We ran PET-OMat-S (machine-learned potential) on the (110) surface plane of L21 VCo₂Al (thickness t = 6.0 Å) and found that its surface energy is 2.2 J/m².